First-principles data

O vacancy with added 2 H near the interface of La-doped HfO2/SiO2 on Si(001), first SiO<sub>2</sub>/HfO<sub>2</sub> interface (no. 2), 0.2 Å into the amorphous HfO<sub>2</sub> | DFT-HSE06 (remark: one site in one model; the passivant doesn't stay bonded at the defect; its depth differs with its charge; this method missed its lab check) | transition level above valence band of Si (+4/+2): 0.34 eV
O vacancy with added H and Cl near the interface of SiO2 on Si(001) (model 2), d<sub>int</sub> = 0.8 Å (in Si, from interface #1) | TASK (remark: one site in one model; one charge is only metastable; the same calculation in HSE06 missed its lab check) | transition level above valence band of Si (+2/+1): -0.01 eV | transition level above valence band of Si (+2/0): -0.75 eV | transition level above valence band of Si (+1/0): -1.48 eV
interstitial H near the interface of Hf0.5Zr0.5O2/SiO2 on Si(001), 0.7 Å into the amorphous SiO2 from interface 2, the first interface of SiO2 with Hf0.5Zr0.5O2, bonded to 1 O at charge +1, bonded to 1 Hf + 1 Zr at charge -1 | DFT-r2SCAN (remark: one site in one model; one charge is only metastable; the H stays a proton, with its electrons on the stack's own atoms; its depth differs with its charge; the same calculation in HSE06 missed its lab check) | transition level above valence band of Si (0/-1): -0.77 eV
interstitial H atom near the interface of a Si<sub>2</sub>N<sub>2</sub>O layer on Si(001), amorphous Si<sub>2</sub>N<sub>2</sub>O layer, 0.1 Å away from interface 2, bonded to 1 nitrogen when the charge is +1 and to 1 silicon when it is -1 | HISS (remark: one site in one model; one charge is only metastable; its depth differs with its charge; the same calculation in HSE06 missed its lab check) | transition level above valence band of Si (+1/0): 1.73 eV